First-principles data

perovskite KVF3 (Pm-3m) | HSE06 | calculated band gap: 3.69 eV